Ti3MoWAl [#139]
functional: DFT-r2SCAN
ΔEf: -0.20 eV/atom

YCo2SiSb [#107]
functional: SevenNet-l3i5 (machine-learned potential)
ΔEf: -0.66 eV/atom